First-principles data

[r2SCAN ΔSCF on r2SCAN+rVV10 geometries] α-cristobalite SiO2(101) surface with 4.9 single silanol groups per nm², N atom (in a molecule with no bond to the surface; bonded to 2 N; accepting 2 H bonds from O) of intact adsorbed benzotriazole, coverage 0.61 per nm² (remark: its lab check passed, but had no case like this): core-level N 1s binding energy (from the vacuum level of the adsorbate-free surface, calibrated to one measured line) = 406.34 eV
[ωB97M-V//ωB97X-D3(BJ)] loss of O⁻ from Mo(O)H2 on gas-phase electron attachment to leave neutral MoH2 (remark: not checked against measurements): thermochemical threshold energy at 0 K = 4.87 eV